DFT results

compound & space group & system & theory & remark & result \\
\hline
orthorhombic NiCo4 & No. 71 & +2% (100) biaxial strain & PBEsol & - & magnetization M 1.43 μ_B/atom \\
monoclinic HgMgS2 & No. 8 & +1% (001) biaxial strain & LDA & - & average volume per atom 23.5 A^3/atom \\
rhombohedral Al4Ir2Mn & No. 166 & - & HSE06 & - & softest optical mode frequency at q = 0 (negative if unstable) 86.43 cm⁻¹ \\
monoclinic WHfSe4 & No. 10 & - & HSE06 & doubtful: it includes the strain energy of another functional's geometry & enthalpy of formation -0.80 eV per atom \\
tetragonal Sn2Cu4Sr & No. 140 & -1.2% (001) biaxial strain & HSE12s & - & N(E) within ~0.4 eV of EF 0.234 states/eV per atom; strain energy Es 1.978 meV atom⁻¹; average in-plane stress (tensile positive) -1.411 GPa \\
AuTaBr6 & R-3 & at 4 GPa & HSE06 & - & cell parameter a 6.385 Å; c lattice constant 17.64 Å; mass density 6.855 g/cm3; mean nearest-neighbour distance 2.526 Å; minimum distance from Ta to its nearest neighbors 2.491 Å; maximum distance from Ta to its first-shell neighbors 2.491 Å \\
trigonal NiIrCoSi6 & No. 156 & - & PBEsol & - & N(E) within ~0.2 eV of EF 0.241 states/eV per atom \\
SrBi2NbO6 & R3 & - & SCAN & - & average volume per atom 15.3 A^3/atom \\
trigonal PdCoSrO6 & No. 162 & +2% uniaxial deformation along [0001], cell otherwise fixed & r2SCAN & doubtful: a missing or small moment may come from starting with too little spin, or none & N(E) within ~0.4 eV of EF 0.625 states/eV per atom; spin polarization around the Fermi energy -30.09 % \\
rhombohedral Al3In2AsSb4 & No. 160 & - & HISS+SOC & - & theoretical bandgap energy 0.50 eV \\
rhombohedral AlGa6As6Sb & No. 160 & - & GAM & doubtful: it includes the strain energy of another functional's geometry & enthalpy of formation -0.17 eV per atom \\
Co3Al4 & I4/mmm & +1.5% biaxial strain in the (001) plane & r2SCAN & - & theoretical bandgap energy 0.00 eV \\